ZrNb4CrN6 in P3m1; PET-OMat-S (machine-learned potential); shear modulus (VRH average) 95.07 GPa; Hill-averaged Young's modulus 254.3 GPa; elastic stiffness c11 373.4 GPa; elastic stiffness c12 206.9 GPa; elastic stiffness c13 206.4 GPa; elastic stiffness c33 360.8 GPa
Cd3SeTe2 in P3m1, #156, +0.5% strain applied along the [1-100] axis; PET-MAD-S 1.6 (machine-learned potential); average volume per atom 33 Å3/atom
NiTe in R3m, #160; WC; calculated band-gap energy 0.0 eV
ZnCu6Ge in P-6m2, #187; PET-OMAD-S (machine-learned potential); average volume per atom 12 Å3/atom
B6N5As in R32, #155; HSE06@PBE; calculated min. direct gap 2.506 eV
TiTa2C3 in P-3m1, #164, -2.25% isotropic strain within the (11-20) plane; DFT (PBE); a-axis lattice constant 3.099 angstrom; lattice parameter c 7.488 angstrom; crystal density 11.68 g/cm³; average nearest-neighbour interatomic distance 2.160 angstrom; shortest C nearest-neighbour distance 2.142 angstrom; distance from carbon to the furthest atom in its first coordination sphere 2.228 angstrom
Re2Na2AsP in P4mm, #99, +3% isotropic strain within the (001) plane; PW91; N(E) within ~0.2 eV of E_F 0.603 states/eV per atom; ΔE vs. the undeformed cell 18.41 meV per atom; mean biaxial stress (tension positive) 4.974 GPa
TiNbSr2O6 in P4/mmm, #123, applied [110]–[001] shear of +6.75%; DFT (PBE); N(E) within ~0.2 eV of E_F 0.183 states/eV per atom